crystal & space group & functional & result \\
\hline
In2Rb4S5 & P-1 & r2SCAN+rVV10 & energy above hull 1 meV/atom; cohesive energy 3.42 eV/atom; density 3.55 g/cm³ \\
Al3Co2Pd & P4/mmm & r²SCAN & volume 12.4 Å³/atom \\
ReO2F3 & P21/c & r2SCAN+rVV10 & electron mass (along b) 16 m_e; electron mass (at 9° from [101]) 34 m_e; electron mass (at 25° from a) 44 m_e \\
ScTe8Y6 & Fm-3m & r2SCAN+rVV10 & field gradient Vzz (Y) -0.70 ×10²¹ V/m²; field gradient's asymmetry (Y) 0.84; field gradient Vzz (Sc) 0.00 ×10²¹ V/m² \\